Tb (space group R-3m), (01-15) surface by r2SCAN+rVV10 -> work function 3.13 eV; vs experimental value: Tb (P63/mmc): work function 3 eV (photoemission)
CuHgMn2O6 (space group C2/m) by r2SCAN+U -> density 6.04 g/cm³, signed distance to the hull of all other phases (positive above) 12 meV atom⁻¹
ZrAl8C7 (space group #166) by r2SCAN -> density 3.48 g/cm³, signed distance to the hull of all other phases (positive above) 11 meV atom⁻¹, cohesive energy 5.80 eV/atom, Fermi-level density of states 0.06 per eV per atom
D022 NbAl3 by linear response in PBEsol -> electron-phonon coupling strength 0.08
SrZrGe2O7 (space group #5) by r2SCAN -> bulk modulus 119 GPa
Mg2Pd6P (space group #71), (011) surface by r2SCAN -> γ_surf 1.36 J/m²
SrY2O4 (space group #62), gap: HSE06, wavelength: 589, thickness: 500 by r2SCAN with independent particles and HSE06's gap, where absorption reaches 1 per μm (remark: 0.65 eV above the gap) -> photon energy at α = 1 × 10⁴ cm⁻¹ 5.99 eV
AgInGeSe4 (space group #82) by HSE06+D3 -> magnetic moment per atom 0.00 μB/atom
CuZnGaTe3 (space group #8) by r2SCAN -> density 5.80 g/cm³, signed distance to the hull of all other phases (positive above) 13 meV atom⁻¹, cohesive energy 2.91 eV/atom
stannite Cu2ZnSiTe4 (space group I-42m) by strained cells' levels (r2SCAN, without spin-orbit coupling) -> deformation potential constant E_1 for electrons 4.0 eV
ScMoO4 (space group Pbcn) by r2SCAN0 (remark: the magnetic order is undecided) -> magnetic moment per atom 0.00 μB/atom
CuAl5S8 (space group #111) by an optimally tuned hybrid with spin-orbit coupling -> calculated E_gap 3.27 eV
Cu3VSe4 (space group #215) by DD-r2SCANH with spin-orbit coupling -> calculated E_gap 1.73 eV
LuHf4N5 (space group #166) by r2SCAN -> atomic volume 11.8 Å3/atom
La4ZnTe3 (space group #65) by r2SCAN -> second-highest principal plasma energy divided by the highest 0.73, solar absorptance of a flat surface 57 %, daylight transmittance at a film thickness of 10 nm 67 %, plasmonic FOM (−Re ε/Im ε) at 633 nm 0.00, R at 633 nm 31 %, ΔR between polarizations at 633 nm 5 points
Nd2IrAg (space group #11) by r2SCAN -> shear modulus 21 GPa, Young's modulus E 58 GPa
ScHfRh2 (space group #225) by r2SCAN -> atomic volume 16.9 Å3/atom
K2Sb4O11 (space group #12) by r2SCAN -> a-axis lattice thermal conductivity at 300 K (r2SCAN, phonon BTE) 0.76 W m-1 K-1, κ_ph(300 K) parallel to b from the Peierls–Boltzmann equation at the r²SCAN level 1.09 W m-1 K-1, lattice thermal conductivity along [001] at 300 K obtained by solving the BTE with r2SCAN force constants 1.01 W m-1 K-1, MFP below which phonons contribute 50% of κ_lat at 300 K (r²SCAN, BTE) 1.6 nm, Tr(κ_L)/3 of the isotopically pure material at 300 K (BTE, r2SCAN functional) 0.96 W m-1 K-1, proportion of heat-carrying phonon scattering due to four-phonon interactions in an r2SCAN BTE calculation at 300 K 18.7 %
CdZn4O5 (space group #119) by r2SCAN -> EPC constant λ at an n-type doping level of 0.1 electrons/atom (r2SCAN) 0.85, Allen-Dynes logarithmic average frequency ω_ln for n-type doping of 0.1 carriers per atom, calculated with r2SCAN 7.7 meV, anisotropic T_c at a doping of 0.1 electrons per atom (r2SCAN) 6.2 K, superconducting critical temperature T_c with 0.1 added electrons per atom in r2SCAN 4.1 K
La3Al2 (space group #44), spin-orbit: if heavy by isotropic Eliashberg theory in r2SCAN -> T_c (isotropic Migdal–Eliashberg) 1.1 K
Sc2PbS (space group #160) by r2SCAN -> formation energy from the elements -1.30 eV/atom
LaVN3 (space group C2/m), (310) surface by r2SCAN (remark: may be polar) -> γ_surf 1.02 J/m²
ZrTiCo (space group Pnma), (101) surface, no spin by r2SCAN -> γ_surf 2.06 J/m²
Tl2BiSbTe4 (space group #10), temperature: 900, carriers: holes, doping: 19 by r2SCAN -> calculated band gap including spin-orbit coupling 0.05 eV